DFT results

compound & symmetry & method & absorption cross section per unit volume of a small sphere in water from 400 to 700 nm [μm²/μm³] & absorption cross section per unit volume of a small sphere in water from 700 to 1350 nm [μm²/μm³] \\
\hline
Fe₂RuGa & P4/mmm & DFT-r2SCAN & 15 & 4.1 \\
MgV₄Ru₅ & P4/mmm & DFT-r2SCAN & 6.8 & 2.8 \\
Sr₂Pd₃CuSi₄ & P4̄m2 & DFT-r2SCAN & 37 & 4.7 \\
Sr3Mg6In5 & Immm & DFT-r2SCAN & 14 & 3.8 \\
ZrZnSi & Pnma & DFT-r2SCAN & 12 & 4.7 \\
Sr₂Ir₄SbAs₃ & P4̄m2 & DFT-r2SCAN & 22 & 6.0 \\
Na₃CeF₈ & Pm3̄m & DFT-r2SCAN & 0.84 & 2.7 \\
Nb4AlSnC2 & P-6m2 & DFT-r2SCAN & 13 & 5.8 \\
SrNbIr & P4/nmm & DFT-r2SCAN & 14 & 8.3 \\
In₁₂Ga₃Sn & Pmmm & DFT-r2SCAN & 3.6 & 1.1 \\
Sr2Rh3Ga & R-3m & DFT-r2SCAN & 21 & 5.5 \\
La₃Cu₄Ga₇ & C2/m & DFT-r2SCAN & 15 & 4.1 \\
Ir₂NiGa & P4/mmm & DFT-r2SCAN & 12 & 3.9 \\
Hf2Ir3In2 & R-3m & DFT-r2SCAN & 13 & 5.4 \\
Y₄Ir₇Si₆ & Im3̄m & DFT-r2SCAN & 7.7 & 3.3 \\
TaV₂Mo₆ & P1̄ & DFT-r2SCAN & 10 & 3.7 \\
Sc3Zn8 & Immm & DFT-r2SCAN & 19 & 5.4 \\
K₂AgPdF₆ & Fm3̄m & DFT-r2SCAN & 30 & 18 \\
CsCl-type lead(II) telluride & - & r²SCAN+rVV10 & 9.1 & 4.3 \\
Y₃HfRu₄ & P4/mmm & DFT-r2SCAN & 17 & 8.1 \\
LaBe₁₃ & Fm3̄c & DFT-r2SCAN & 14 & 7.7 \\
fluorite-type PtSn₂ & Fm3̄m & DFT-r2SCAN & 12 & 6.0 \\
Y₂CmN₃ & P3̄m1 & DFT-r2SCAN & 11 & 5.1 \\
MgNiSn & F4̄3m & DFT-r2SCAN & 27 & 5.1 \\
platinum manganese (MnPt) & P4/mmm & DFT-r2SCAN & 8.5 & 1.4 \\
Sc₄MgRu₃ & P4/mmm & DFT-r2SCAN & 16 & 8.0 \\
SrCaInSn & F4̄3m & DFT-r2SCAN & 29 & 5.9 \\
PtSn₅ & I4/mcm & DFT-r2SCAN & 9.9 & 2.7 \\
YbNi₂Si₂ & I4/mmm & DFT-r2SCAN & 27 & 5.2 \\
Hf₂ZrNi & P4/mmm & DFT-r2SCAN & 17 & 3.9 \\
Sc₂Au₆In & C2/m & DFT-r2SCAN & 16 & 5.9 \\
Pd₈Si₂P & C2/m & DFT-r2SCAN & 17 & 6.2 \\